Simulation summary

PdNiSi2(0 0 1) in P21/m, no. 11, 11.7-Å-thick slab
functional: r²SCAN
work function: 4.63 eV

ordered GeTe0.5Se0.5(11-20) in R3m, no. 160, 8.1-Å-thick slab
functional: GGA-PBE
calculated smallest direct gap: 0.746 eV

Pt2Ga3 in P-3m1, Cu substituting for Pt, 1 in 12
functional: r2SCAN+rVV10
remark: doubtful
substitution energy: 1.38 eV

Na3VO4(1 0 0) in I-42m, no. 121, 5.0-Å-thick slab
functional: GGA-PBE
remark: doubtful: it includes the strain energy of another functional's geometry
surface energy: 0.71 J/m2

SnSi2CGe2 in P1, no. 1, Ga at the Sn position (next to 2 C and 2 Ge), substituted fraction x = 1/6
functional: PET-OMAD-S (machine-learned potential)
substitution energy: -0.42 eV

Cu3Au-type MnNi3(1 1 1), 8.1-Å-thick slab
functional: GGA-PBEsol
mean distance to the nearest neighbour: 2.451 Å
distance between the film's outermost nuclei: 6.187 Å
shortest distance between two atoms: 2.446 Å

HfTi2N3 in P-3m1, no. 164
functional: PET-MAD-S 1.6 (machine-learned potential)
bulk modulus: 236 GPa

Rb3NbO8 in I-42m, no. 121, N at the O position (site 1 of 2), substituted fraction x = 1/16
functional: GGA-PBEsol
net spin moment of the cell: 1 μB
largest spin moment on one atom: 0.444 μB

rhombohedral graphite (C) in R-3m, no. 166, neutral C interstitial, 32-atom supercell
functional: rev-vdW-DF2
largest shift of a host atom: 0.527 Å

ZnSiPAs in R3m, no. 160
functional: GGA-PBEsol
remark: doubtful: it includes the strain energy of another functional's geometry
energy of formation: 0.06 eV/atom

Ag2CuSn in P21/m, (100) surface, 14.6 Å film
functional: MACE-MPA-0 (machine-learned potential)
surface energy: 0.59 J/m2

CoCuAl in F-43m, no. 216
functional: GGA-PBEsol
net moment: 0.00 μB/atom